DFT results

formula & space group & case & functional & ¹⁷O isotropic hyperfine coupling constant [MHz] & ¹⁷O anisotropic HFCC A$_{aniso}$ (A∥ = A$_{iso}$ + 2A_aniso) [MHz] & ¹⁷O NQCC [MHz] & EFG asymmetry parameter η & Voronoi spin population of the atom [electrons] & N$_s$↑ − N$_s$↓ in the atom's PAW sphere [electrons] \\
\hline
monoclinic HfO2 & P21/c & C on O's site next to Lu on Hf's site, charge 0, spin 1/2, on the O site with 3 Hf at a mean 2.08 Å, about C1 symmetry, nucleus: O with 3 Hf at 2.05 to 2.09 Å, 2.76 Å from the atom with the most spin & DFT-HSE06 & -12.5 & -4.53 & -0.93 & 0.76 & 0.029 & 0.002 \\